Simulation summary

an O vacancy near the interface of amorphous SiO2 on amorphous InGaZnO4 (model 2), 4.4 Å into the amorphous SiO2 from interface 1, at a site bonded to 2 Si by HSE06 hybrid DFT (remark: one site in one model) => net spin polarization N↑ − N↓ in charge state +2 0.00 μ_B, shortest Si-Si distance across the vacancy in charge state +2 4.43 Å
NiSi2 [#225], Ni lattice sites left vacant at random, defect-to-lattice-site ratio 5.8:100, corresponding to 17% of the nickel positions by DFT (PBEsol) => closest Ni···Ni contact 3.65 Å, closest Ni···Si contact 2.30 Å, closest Si···Si contact 2.37 Å
AlN, iron interstitial (Fe_{i}), q = +1, 3 unpaired spins by DFT (PBEsol) => minimum principal value of the onsite force-constant tensor Φii of the iron atom 11.4 eV/Å², on-site force constant of Fe along the intermediate principal axis 17.7 eV/Å², on-site force constant of Fe along the stiffest direction 17.7 eV/Å²
gas-phase reaction SbH2(NEtMe) → SbH2(NHMe) + C2H4 by r2SCAN-D4//PBE0-D3(BJ) (remark: not checked against measurements) => HTS − H_reactants at 298 K, single step 240.7 kJ/mol
hydrogen interstitial (H_i) in amorphous Ga-Zn oxide with Ga:Zn = 1:5, 150-atom supercell, sample 7, EF at the CBM, referenced to ½H2 by HSE06 hybrid DFT (remark: a learned potential made the glass; not checked against measurements; includes a lasting rearrangement of the glass) => defect formation energy at the lowest-energy site (q = -1, OH beside two trapped electrons) -0.08 eV
InGaZnO4 in a low-density amorphous state at 5.24 g/cm³, O atom (bonded to 3 In and 1 Ga at 1.85 to 2.64 Å), no defects, quench #4 by r2SCAN meta-GGA (remark: such values missed their lab check; a learned potential made the glass; the sign means little, as η is near 1) => nuclear quadrupole coupling constant C_Q of ¹⁷O 2.96 MHz, asymmetry parameter η of the electric field gradient tensor 0.91
clean (110)-oriented GaAs surface, neutral P atom on As's site, cell cross-section 1.35 nm² parallel to the surface by rev-vdW-DF2//r2SCAN+rVV10 (remark: r2SCAN+rVV10 missed its lab check) => segregation energy, 6th atomic layer → first (top) atomic layer (negative = favourable) 0.24 eV, total-energy difference E_2nd layer − E_6th layer 0.01 eV, E_seg (layer 6 → layer 3), negative if favorable 0.03 eV, segregation energy to the 4th atomic layer from the 6th (negative = energetically favored) 0.00 eV
gaseous Ni(dmap), name: (1-dimethylamino-2-propoxo)nickel by ωB97M-V//ωB97X-D3(BJ) (remark: not checked against measurements; a ground state's spin is unsure) => adiabatic electron affinity EA_ad 0.26 eV, vertical detachment energy (VDE) of the anion 0.40 eV
sapphire (Al2O3), aluminum vacancies, defect charge -3, conc. 1E20 cm-3, w/o free-carrier scattering, directional avg. by r2SCAN + T-matrix and Boltzmann transport (remark: this method missed its lab check on dopants that give free carriers; the defect's scattering is probably a little low; the change in the bonds probably reaches beyond the atoms calculated; a lower structure may have been missed; this charge state may not be the stable one) => lattice thermal conductivity κL at 200 K 49.9 W/(m·K), lattice thermal conductivity κL at 400 K 21.9 W/(m·K), lattice thermal conductivity κL at 600 K 15.0 W/(m·K)
gaseous 1-dimethylamino-2-methyl-2-propanol (Hdmamp), N atom (bonded to 3 C), molecule in isolation by r2SCAN ΔSCF on r2SCAN+rVV10 geometries => N 1s binding energy (referenced to the vacuum level, calibrated to one measured line) 404.79 eV, N 1s BE shift from N with 3 bonded H neighbors in NH3 vapor -0.73 eV, N 1s initial-state shift vs. N bound to 3 H in NH3(g) 0.78 eV, N 1s core-level shift minus its initial-state part, relative to N bonded to 3 H in gas-phase NH3 -1.51 eV
AlCl2 + CH3Cl abstraction channel of the gas-phase AlCl3 + CH3 reaction by CCSD(T)//ωB97X-D3(BJ) => ΔHr(T = 298 K) 138.4 kJ/mol
the reaction Ru(CH2CHCH2)* → Ru(CH2CHCH)* + H* on Ru(0001) by rev-vdW-DF2 => r(C···H) of the scissile bond in the transition structure 1.54 Å, imaginary frequency of the transition state (magnitude, rigid slab) 811 cm⁻¹, net Bader charge of the adsorbate at the transition state -0.36 e, ΔZPE‡ (forward) -0.21 eV